DFT results

At the DFT-PBEsol level, hexagonal RhCu in P-6m2, no. 187 shows a bulk modulus B of 220 GPa. According to DFT-PBE, orthorhombic WGe2SiO8 in Immm, no. 71 (+1.2% biaxial strain in the (001) plane) has a mean atomic volume of 10.1 Å^3/atom.